Q: What does r²SCAN on r²SCAN+rVV10 geometries give for a surface O atom (bonded to Si, and to Zr of the adsorbate; 0.1 Å below the adsorbate-free surface's top heavy atom) beside reacted Zr(NEtMe)4 (turned into C12H34N4Zr (with H2 from the slab, on O)) on α-cristobalite SiO2(101) with 4.9 Q³ silanols/nm² (at a coverage of 0.61/nm²) (remark: other products may be lower)?
A: The O Bader charge (ground state) is -1.49 e and the Bader charge on O in the core-hole state, including the charge of the hole is -0.85 e.

Q: What does r2SCAN meta-GGA give for Hg_Al in sapphire (aluminum(III) oxide) (charge -1, atom: O with 3 Al at 1.80 to 1.91 Å, 2.5 Å from the defect)?
A: The net Bader charge on O in the ground state is -1.62 e and the defect-induced change in the Bader charge on oxygen is 0.05 e.

Task: estimate the r²SCAN on r²SCAN+rVV10 geometries result for a surface O atom (bonded to H and Hf, and to Si of the adsorbate; donating an H bond to O; 0.4 Å above the adsorbate-free surface's top heavy atom) beside reacted SiMe3(OMe) (split into C3H9Si (on O) and CH3O (on Hf)) on hydroxylated m-HfO2(-111) with terminal and bridging OH coverages of 2.3 and 2.3 nm⁻² (at a coverage of 0.76/nm²) (remark: other products may be lower).
Answer: O Bader charge (ground state) -1.51 e and Bader charge on O in the core-hole state, including the charge of the hole -0.92 e

Task: estimate the r²SCAN on r²SCAN+rVV10 geometries result for a surface O atom (bonded to 3 La, and to Hf of the adsorbate; 0.5 Å above the adsorbate-free surface's top heavy atom) beside the adsorbed product of the step Hf(NMe2)4 → Hf(NMe2)3* + NMe2* on pristine hexagonal La2O3(0001) (at a coverage of 0.83/nm²) (remark: the product may have lower forms).
Answer: O Bader charge (ground state) -1.38 e

Q: What does r2SCAN meta-GGA give for H_i–O_i in monoclinic hafnium zirconate (Pc, monoclinic) (polar orthorhombic phase, alternating Hf/Zr (001) layers, charge state -3)?
A: The Bader charge of one O atom 1.2 Å from the defect center is -1.25 e, the Bader charge of one Zr atom 1.6 Å from the defect center is 2.56 e, the Bader charge of one Zr atom 1.8 Å from the defect center is 2.62 e, the Bader charge of one O atom 2.0 Å from the defect center is -1.29 e, the Bader charge of one O atom 2.1 Å from the defect center is -1.31 e and the Bader charge of one O atom 2.5 Å from the defect center is -1.31 e.

Task: estimate the r²SCAN on r²SCAN+rVV10 geometries result for an O atom (in C2H3O2; bonded to C, and to In of the surface) of reacted acetic acid (split into C2H3O2 (on In and Zn) and H (on O)) on pristine am-InGaZnO4 surface (at a coverage of 0.86/nm²) (remark: one small patch, and a learned potential made the glass; other products may be lower).
Answer: O Bader charge (ground state) -1.28 e, Bader charge on O in the core-hole state, including the charge of the hole -0.73 e and Bader electrons gained by the adsorbate upon core-hole creation (overestimates the charge transfer) 0.20

Task: estimate the r2SCAN meta-GGA result for Pd_Zr in monoclinic zirconium(IV) oxide (charge state 0).
Answer: O QTAIM charge (single atom, 2.0 Å from the defect centre, lower-valued of 2 site types there) -1.19 e, mean net Bader charge of 3 oxygen atoms located 2.0 Å from the center of the defect (algebraically higher of 2 site types there) -1.09 e, Bader charge of one O atom 2.1 Å from the defect center -1.21 e, Bader charge of one O atom 2.2 Å from the defect center -1.21 e, Bader charge of one O atom 2.9 Å from the defect center -1.29 e and Bader charge of one Zr atom 3.2 Å from the defect center 2.66 e